Relaxed structures from a DFT study of an O vacancy near the interface of amorphous Al2O3 on β-Ga2O3(-201)

They can include metastable forms and reference structures, such as a clean host or a free molecule. Learned potentials proposed many of the starting structures, and made any amorphous part.

A reaction's end (Al48Ga60HO161, charge +1), relaxed in HSE06:
270
Lattice="10.5862 0 0 0.3246 10.5813 0 0 0 25.3893" pbc="T T T"
Al 0.468 9.941 0.015
Ga 5.974 8.684 0.109
Ga 3.675 6.66 0.203
Ga 9.882 2.258 0.341
Ga 7.84 0.143 0.416
Ga 1.688 4.239 0.423
O 3.372 4.857 0.827
O 5.446 6.946 0.776
O 7.605 9.081 1.037
O 0.991 2.676 1.083
O 0.396 5.514 1.077
O 4.769 9.95 1.113
O 9.601 0.465 1.175
O 3.888 1.908 1.242
O 6.217 4.013 1.164
O 8.392 6.127 1.173
O 6.659 1.425 1.277
O 2.619 7.681 1.301
O 10.487 8.488 1.325
O 1.853 10.421 1.317
O 8.83 3.377 1.43
Ga 6.455 5.888 1.999
Ga 4.342 3.761 2.075
Ga 2.085 1.599 2.216
Ga 1.04 7.18 2.24
Ga 8.691 8.025 2.179
Ga 3.222 9.274 2.152
Ga 5.079 0.787 2.405
Ga 7.28 2.895 2.474
Ga 9.385 4.936 2.474
Ga 10.847 10.1 2.614
O 4.944 5.31 3.116
O 7.121 7.358 3.147
O 2.771 3.205 3.175
O 3.322 0.387 3.299
O 5.516 2.52 3.337
O 9.897 6.704 3.267
O 7.683 4.62 3.381
O 2.07 6.031 3.448
O 4.287 8.191 3.431
O 1.483 8.828 3.416
O 0.638 1.065 3.477
O 9.261 9.45 3.465
O 6.455 10.261 3.532
O 8.339 1.768 3.619
O 10.525 3.919 3.585
Ga 3.789 6.493 3.938
Ga 5.992 8.533 3.999
Ga 10.032 2.246 4.144
Ga 1.66 4.354 4.063
Ga 7.798 0.106 4.154
Ga 3.19 0.516 5.146
Ga 9.772 6.875 5.123
Ga 5.384 2.632 5.182
Ga 7.588 4.739 5.22
Ga 1.385 8.958 5.245
O 4.883 0.956 5.733
O 9.304 5.183 5.734
H 9.944 2.337 5.783
O 7.096 3.042 5.759
O 0.855 7.288 5.761
O 3.063 9.437 5.769
O 1.484 4.482 5.949
O 3.683 6.593 5.863
O 5.877 8.694 5.897
O 7.691 0.273 6.012
O 2.039 1.697 5.987
O 4.241 3.823 5.952
O 6.443 5.929 5.968
O 8.627 8.039 5.958
O 10.809 10.19 6.007
Ga 4.87 5.372 6.947
Ga 1.943 6.248 6.949
Ga 4.113 8.338 6.935
Ga 2.688 3.25 6.961
Ga 7.064 7.474 6.963
Ga 9.234 9.579 6.974
Ga 6.239 10.444 6.963
Ga 0.585 1.053 7.078
Ga 7.968 2 7.107
Ga 10.325 4.279 7.071
O 0.833 2.887 7.944
O 8.734 3.573 7.908
O 9.337 0.869 7.956
O 3.108 5.007 7.984
O 5.294 7.111 7.974
O 2.554 7.769 7.963
O 7.477 9.23 7.988
O 4.727 9.865 7.984
O 6.479 1.411 8.054
O 0.388 5.723 8.053
O 3.694 2.175 8.211
O 5.917 4.287 8.199
O 8.119 6.402 8.203
O 10.29 8.551 8.221
O 1.587 0.02 8.267
Ga 3.284 0.479 8.8
Ga 5.356 2.656 8.819
Ga 7.587 4.755 8.804
Ga 9.774 6.896 8.821
Ga 1.41 8.918 8.81
Ga 9.203 0.92 9.865
Ga 0.784 3.041 9.857
Ga 2.977 5.156 9.865
Ga 5.174 7.255 9.851
Ga 7.347 9.371 9.862
O 0.323 1.345 10.37
O 2.487 3.461 10.371
O 4.679 5.577 10.41
O 6.874 7.681 10.399
O 9.051 9.815 10.38
O 3.135 0.633 10.641
O 8.034 2.123 10.605
O 10.209 4.244 10.605
O 4.01 8.438 10.627
O 1.263 9.08 10.65
O 6.186 10.571 10.62
O 5.284 2.771 10.666
O 7.479 4.889 10.658
O 1.832 6.343 10.672
O 9.673 7.004 10.671
Ga 1.357 0.279 11.639
Ga 6.48 1.531 11.655
Ga 3.527 2.413 11.677
Ga 8.662 3.664 11.661
Ga 5.691 4.535 11.716
Ga 0.258 5.77 11.692
Ga 7.887 6.642 11.717
Ga 2.46 7.872 11.688
Ga 10.086 8.745 11.681
Ga 4.646 9.982 11.651
O 1.969 1.823 12.617
O 4.111 3.972 12.647
O 8.516 8.196 12.647
O 10.696 10.307 12.607
O 4.731 1.177 12.723
O 6.928 3.302 12.73
O 6.317 6.077 12.682
O 2.875 9.613 12.677
O 7.527 0.45 12.825
O 9.716 2.579 12.809
O 1.296 4.676 12.842
O 9.118 5.422 12.763
O 0.682 7.543 12.796
O 5.69 8.907 12.836
O 3.469 6.843 12.956
Ga 9.216 0.911 13.36
Ga 0.813 3.006 13.398
Ga 7.365 9.365 13.429
Ga 2.956 5.154 13.467
Ga 5.164 7.273 13.479
Al 4.67 1.209 14.533
Al 6.89 3.382 14.541
Al 2.795 9.732 14.452
Al 9.143 5.498 14.598
Al 0.562 7.646 14.618
O 4.454 10.149 14.938
O 6.301 1.759 14.992
O 1.296 0.249 15.14
O 8.553 3.876 15.058
O 0.192 5.975 15.112
O 9.087 0.983 15.188
O 0.734 2.908 15.216
O 5.67 4.532 15.207
O 2.164 8.239 15.168
O 2.875 5.039 15.268
O 8.017 6.679 15.31
O 5.347 7.374 15.316
O 7.268 9.497 15.261
O 3.526 2.309 15.361
O 9.984 8.761 15.405
Al 6.443 6.071 15.924
Al 1.853 1.712 16.013
Al 7.305 0.684 16.125
Al 4.062 3.897 16.111
Al 9.644 2.736 16.215
Al 5.567 9.057 16.174
Al 10.498 10.36 16.181
Al 8.459 8.3 16.436
Al 1.366 5.162 16.458
O 7.97 2.274 17.047
Al 2.338 8.318 16.978
O 5.638 0.134 17.054
O 0.11 1.378 17.122
O 10.49 4.173 17.184
O 8.717 10.216 17.243
O 1.498 6.791 17.345
O 6.753 8.085 17.341
O 3.95 9.051 17.258
O 2.663 4.19 17.437
O 6.935 5.25 17.392
O 2.603 1.034 17.546
O 1.038 9.467 17.452
O 5.098 3.523 17.668
O 9.307 7.194 17.706
Al 4.091 0.141 17.916
Al 6.977 3.405 18.084
Al 1.077 0.432 18.287
Al 8.21 5.943 18.363
Al 3.82 4.119 18.734
Al 0.323 7.414 18.693
Al 7.788 0.527 18.832
Al 10.216 4.101 18.915
O 8.465 4.253 18.974
Al 6.628 8.264 19.116
O 6.627 1.911 19.16
O 10.695 5.742 19.557
O 2.109 7.905 19.62
O 4.368 0.44 19.665
O 4.175 5.562 19.674
O 7.48 6.798 19.723
O 4.925 8.337 19.715
O 7.545 9.623 19.713
O 9.134 0.678 19.904
O 0.456 2.869 19.858
O 10.306 8.58 19.923
O 1.159 0.174 19.954
O 3.486 2.936 20.001
Al 3.609 7.175 20.123
Al 5.217 2.062 20.278
Al 1.934 3.06 20.814
Al 1.234 9.104 20.837
Al 4.413 9.709 20.793
Al 10.522 1.27 20.904
Al 9.062 9.594 20.867
O 5.808 3.713 20.974
Al 5.028 5.294 21.344
Al 0.322 5.81 21.304
Al 7.986 6.485 21.394
O 1.662 4.65 21.665
O 9.238 5.227 21.843
O 4.09 6.858 21.807
O 2.913 9.421 21.762
O 8.651 8.019 21.919
O 10.6 10.233 21.923
O 5.41 1.469 21.976
O 1.564 1.821 21.952
O 0.906 7.306 22.002
O 6.408 6.236 22.078
O 5.531 9.318 22.092
O 9.491 2.2 22.248
O 8.145 10.521 22.339
Al 6.158 0.061 22.75
Al 5.607 3.13 22.758
O 4.289 4.404 22.77
Al 5.483 7.64 22.82
Al 8.889 3.728 22.903
Al 9.265 0.635 23.21
Al 2.646 4.755 23.159
O 7.191 3.691 23.494
Al 3.106 9.403 23.548
Al 1.734 1.715 23.67
Al 0.976 7.364 23.729
Al 8.627 8.3 23.659
O 6.919 7.97 23.985
O 3.05 0.526 24.101
O 2.055 3.404 24.144
O 2.191 6.121 24.22
O 9.863 7.043 24.245
O 4.266 8.151 24.191
O 1.531 8.942 24.265
O 0.239 1.024 24.363
O 5.271 2.414 24.41
O 9.742 4.141 24.423
O 9.419 9.724 24.41
O 6.192 10.496 24.507
O 8.26 1.67 24.692
Al 4.486 0.971 25.136
Al 6.82 2.872 25.138
Al 9.582 5.66 25.297

A reaction's end (Al48Ga60HO161, charge +1), relaxed in HSE06:
270
Lattice="10.5862 0 0 0.3246 10.5813 0 0 0 25.3893" pbc="T T T"
Ga 5.98 8.695 0.116
Al 0.459 9.941 0.054
Ga 3.68 6.678 0.214
Ga 7.848 0.153 0.426
Ga 9.885 2.266 0.359
Ga 1.684 4.269 0.408
O 3.368 4.878 0.83
O 5.449 6.96 0.79
O 7.606 9.096 1.05
O 0.988 2.708 1.083
O 0.394 5.532 1.078
O 4.77 9.957 1.108
O 9.608 0.489 1.206
O 3.887 1.919 1.244
O 6.202 4.02 1.175
O 8.39 6.136 1.173
O 6.67 1.428 1.294
O 2.621 7.711 1.305
O 10.492 8.511 1.325
O 8.789 3.399 1.382
O 1.842 10.469 1.369
Ga 6.466 5.892 2.005
Ga 4.351 3.776 2.067
Ga 2.071 1.648 2.228
Ga 1.032 7.219 2.237
Ga 8.71 8.05 2.183
Ga 3.228 9.294 2.153
Ga 5.099 0.793 2.386
Ga 7.296 2.891 2.493
Ga 9.384 4.929 2.469
Ga 10.859 10.206 2.686
O 4.941 5.322 3.124
O 2.768 3.229 3.176
O 7.139 7.366 3.154
O 3.348 0.377 3.289
O 5.509 2.52 3.34
O 9.896 6.726 3.257
O 7.666 4.635 3.364
O 2.062 6.064 3.441
O 4.291 8.205 3.45
O 1.478 8.876 3.428
O 9.272 9.484 3.47
O 6.451 10.266 3.544
O 0.653 1.186 3.593
O 10.48 3.917 3.602
O 8.358 1.798 3.651
Ga 3.786 6.502 3.946
Ga 1.615 4.384 4.009
Ga 6.011 8.527 4.008
Ga 7.799 0.136 4.155
Ga 9.959 2.316 4.511
H 1.571 1.665 4.961
Ga 3.369 0.328 5.112
Ga 9.751 6.878 5.109
Ga 5.37 2.635 5.176
Ga 7.562 4.749 5.199
Ga 1.374 8.935 5.255
O 9.264 5.203 5.726
O 4.935 0.945 5.757
O 2.093 1.599 5.804
O 7.065 3.065 5.764
O 0.84 7.264 5.752
O 3.068 9.366 5.785
O 1.498 4.45 5.916
O 3.67 6.574 5.876
O 5.866 8.688 5.908
O 7.688 0.252 6.019
O 4.227 3.814 5.959
O 6.418 5.934 5.959
O 8.602 8.029 5.953
O 10.786 10.142 6.012
Ga 4.868 5.364 6.944
Ga 0.424 1.087 7.046
Ga 2.688 3.313 6.992
Ga 10.303 4.19 6.97
Ga 1.913 6.239 6.952
Ga 7.057 7.455 6.967
Ga 4.111 8.299 6.97
Ga 9.212 9.545 6.979
Ga 6.259 10.428 7.001
Ga 7.99 1.993 7.062
O 0.897 2.846 7.908
O 8.744 3.541 7.926
O 9.293 0.819 7.989
O 6.493 1.411 8.046
O 3.098 5.009 7.991
O 0.363 5.648 8.005
O 5.286 7.094 7.988
O 2.526 7.76 7.971
O 7.464 9.205 8.003
O 4.703 9.864 7.98
O 3.68 2.151 8.143
O 1.544 0.044 8.181
O 5.902 4.277 8.2
O 8.104 6.38 8.206
O 10.27 8.507 8.215
Ga 3.234 0.472 8.772
Ga 5.345 2.634 8.795
Ga 7.586 4.724 8.798
Ga 9.78 6.835 8.803
Ga 1.379 8.942 8.779
Ga 0.782 3.028 9.834
Ga 9.185 0.905 9.883
Ga 2.973 5.147 9.876
Ga 5.174 7.236 9.865
Ga 7.347 9.348 9.877
O 2.489 3.442 10.347
O 0.316 1.335 10.351
O 4.676 5.561 10.413
O 6.872 7.661 10.407
O 9.048 9.794 10.389
O 3.12 0.62 10.615
O 8.023 2.109 10.617
O 5.268 2.749 10.646
O 10.21 4.224 10.597
O 4.008 8.424 10.624
O 1.262 9.083 10.627
O 6.182 10.554 10.617
O 7.474 4.87 10.656
O 1.824 6.332 10.667
O 9.674 6.979 10.658
Ga 1.349 0.27 11.626
Ga 4.639 9.97 11.639
Ga 6.469 1.517 11.652
Ga 3.522 2.402 11.664
Ga 8.659 3.649 11.657
Ga 5.69 4.519 11.715
Ga 0.253 5.754 11.684
Ga 7.887 6.622 11.715
Ga 2.453 7.866 11.676
Ga 10.084 8.728 11.673
O 1.964 1.813 12.601
O 4.103 3.959 12.636
O 8.515 8.178 12.644
O 10.691 10.297 12.597
O 4.721 1.166 12.712
O 6.916 3.289 12.728
O 6.313 6.064 12.682
O 2.871 9.607 12.665
O 7.52 0.435 12.823
O 9.712 2.565 12.806
O 1.294 4.664 12.833
O 9.117 5.407 12.758
O 0.681 7.539 12.785
O 5.685 8.896 12.83
O 3.464 6.833 12.947
Ga 9.209 0.898 13.358
Ga 0.809 2.994 13.392
Ga 7.362 9.348 13.426
Ga 2.953 5.145 13.462
Ga 5.159 7.263 13.476
Al 2.792 9.728 14.442
Al 4.666 1.202 14.527
Al 6.887 3.374 14.538
Al 9.142 5.491 14.595
Al 0.56 7.643 14.611
O 4.451 10.142 14.93
O 6.297 1.751 14.986
O 1.295 0.243 15.135
O 8.55 3.869 15.053
O 0.192 5.971 15.105
O 9.084 0.976 15.185
O 0.731 2.899 15.21
O 5.668 4.525 15.205
O 2.163 8.235 15.161
O 2.873 5.032 15.262
O 8.016 6.672 15.307
O 5.345 7.368 15.313
O 7.266 9.489 15.259
O 3.524 2.303 15.358
O 9.982 8.757 15.401
Al 6.441 6.064 15.92
Al 1.85 1.704 16.01
Al 7.302 0.678 16.124
Al 4.06 3.891 16.111
Al 9.643 2.733 16.212
Al 5.564 9.052 16.173
Al 10.494 10.355 16.18
Al 8.457 8.296 16.434
Al 1.368 5.162 16.457
O 7.968 2.271 17.044
Al 2.337 8.318 16.971
O 5.635 0.131 17.05
O 0.109 1.373 17.119
O 10.494 4.17 17.181
O 8.716 10.214 17.242
O 1.498 6.792 17.342
O 6.752 8.084 17.342
O 3.949 9.049 17.255
O 2.667 4.193 17.436
O 6.933 5.249 17.391
O 2.601 1.03 17.545
O 1.036 9.464 17.451
O 5.098 3.52 17.668
O 9.307 7.194 17.706
Al 4.091 0.14 17.919
Al 6.978 3.404 18.083
Al 1.075 0.429 18.288
Al 8.207 5.944 18.364
Al 3.823 4.122 18.735
Al 0.325 7.418 18.693
Al 7.79 0.529 18.835
Al 10.22 4.105 18.915
O 8.468 4.254 18.97
Al 6.629 8.267 19.118
O 6.629 1.913 19.162
O 10.7 5.746 19.556
O 2.109 7.906 19.624
O 4.369 0.444 19.667
O 4.181 5.566 19.674
O 7.481 6.801 19.724
O 4.926 8.343 19.717
O 7.547 9.626 19.716
O 9.136 0.682 19.908
O 0.46 2.873 19.86
O 10.307 8.583 19.926
O 1.159 0.175 19.957
O 3.489 2.942 20.005
Al 3.612 7.178 20.123
Al 5.221 2.068 20.284
Al 1.936 3.067 20.818
Al 1.235 9.104 20.845
Al 4.412 9.715 20.797
Al 10.525 1.274 20.91
Al 9.063 9.6 20.873
O 5.816 3.719 20.979
Al 5.034 5.3 21.347
Al 0.327 5.822 21.304
Al 7.989 6.494 21.398
O 1.668 4.661 21.665
O 9.244 5.237 21.838
O 4.092 6.863 21.808
O 2.913 9.427 21.77
O 8.652 8.028 21.923
O 10.602 10.238 21.93
O 5.416 1.478 21.983
O 1.564 1.827 21.956
O 0.909 7.319 22.009
O 6.411 6.246 22.081
O 5.533 9.325 22.095
O 9.495 2.206 22.253
O 8.149 10.523 22.351
Al 6.161 0.068 22.757
Al 5.619 3.141 22.768
O 4.297 4.413 22.775
Al 5.484 7.648 22.824
Al 8.901 3.741 22.905
Al 9.269 0.645 23.224
Al 2.653 4.768 23.159
O 7.205 3.706 23.502
Al 3.103 9.413 23.557
Al 1.73 1.726 23.677
Al 0.975 7.378 23.738
Al 8.626 8.316 23.663
O 6.92 7.982 23.99
O 3.049 0.537 24.106
O 2.064 3.414 24.142
O 2.186 6.129 24.225
O 9.861 7.06 24.247
O 4.263 8.156 24.194
O 1.532 8.955 24.287
O 0.241 1.032 24.38
O 5.29 2.428 24.421
O 9.761 4.165 24.413
O 9.418 9.737 24.429
O 6.189 10.506 24.511
O 8.265 1.673 24.698
Al 4.487 0.989 25.132
Al 6.842 2.896 25.154
Al 9.579 5.674 25.298
